Computed values

beta-Si3N4 (space group P63/m, #176), (C_Si + Ge_Si) complex, C1 geometry, q = -1
functional: PBEsol at r2SCAN's lattice
remark: the defect has a further local mode, which wasn't calculated
mean distance from C to 3 N neighbours (for the defect's C): 1.432 Å